DFT results

Mo6MnTe6 (#12), neutral Te_Mo defect (site 2 of 3), 26-atom supercell
functional: DFT (r2SCAN)
remark: not the ground state
density of states within about 0.4 eV of the Fermi energy: 0.327 states/eV per atom
DOS spin polarization near E_F: 0.98 %
net spin magnetic moment per cell: 8.915 μ_B
largest on-site spin moment: 4.451 μ_B

Sr2TiAlO6 (Fm-3m), La substituting for Sr, 1 in 8
functional: DFT (PBEsol)
density of states within about 0.4 eV of the Fermi energy: 0.408 states/eV per atom

GeSi7C2 (#8)
functional: GFN1-xTB (tight binding)
density of states within about 0.4 eV of the Fermi energy: 0.090 states/eV per atom

Ti3MoRh2 (#164)
functional: HSEsol
density of states within about 0.4 eV of the Fermi energy: 0.284 states/eV per atom

RuTlOCl4, sheet
functional: hybrid DFT (HSE06)
density of states within about 0.4 eV of the Fermi energy: 0.317 states/eV per atom

Sr6Au9Ag3Al10Cd2 (#1), intermediate defect pair
functional: hybrid DFT (HSE06)
density of states within about 0.4 eV of the Fermi energy: 0.401 states/eV per atom

NbIrCo2 (#123), Ni_Co defect, 1/16 substitution
functional: DFT (r2SCAN)
density of states within about 0.4 eV of the Fermi energy: 0.739 states/eV per atom

La6CoSn2 (#189)
functional: AM05+SOC
density of states within about 0.4 eV of the Fermi energy: 1.211 states/eV per atom